AlAsGa₂Te₃ (Pc, #7) / r2SCAN+rVV10 / shear modulus: 27 GPa / modulus of elasticity: 68 GPa
CO₂ (carbon dioxide) (Pa3̄, #205), Cl in an interstitial position (Clᵢ) / the study of a defect (r2SCAN+rVV10, against HSE06's band edges) / defect formation energy at mid-gap under the most favorable growth conditions: 3.22 eV / midgap interstitial formation energy E_form relative to the elemental phase: 2.02 eV
B₂C₂Ca (I4/mcm, #140), (001) surface plane / r2SCAN+rVV10 / surface energy: 1.6 J/m^2
NbO₄Ti (Cmmm, #65) / DFT-r2SCAN / net magnetic moment μ: 0.1 Bohr magnetons per atom